DFT results

SnGe4Si3 (space group Amm2) by the study of doping limits (r²SCAN+rVV10, against HSE06's band edges) -> Fermi-level limit for hole doping, measured upward from the top of the valence band -1.75 eV, n-type doping limit (E_CBM − EF) -0.40 eV
Rb2Zn2ThSe3S2 (space group Cmcm) by r2SCAN meta-GGA -> calculated energy gap 1.74 eV
TlGa26SbAs26 (space group F-43m) by DFT (PBEsol) -> formation energy per atom -0.28 eV/atom
Hf2TaO5N (space group P2_1/c), ion: Cu, by: interstitial, directions: 1 by HSE06 (on a learned potential's structures, which DFT didn't relax again where its forces were small, with any size correction from that potential's own relaxations, and in HSE06's lattice) -> copper interstitial migration energy along the most favorable pathway (HSE06) 2.46 eV